{"compound": "AlSb (F-43m) with S on 3.12% of the Sb sites (5.4×10²⁰ cm⁻³)", "system": "periodic array of neutral dopants, at the undoped r2SCAN+rVV10 lattice, site symmetry -43m", "method": "r2SCAN meta-GGA", "remark": "not checked against measurements", "mean NN distance d_NN of S [angstrom]": 2.515, "deviation of the sulfur position from the ideal site [angstrom]": 0.00, "average first-shell distance around the replaced atom in the undoped lattice [angstrom]": 2.667}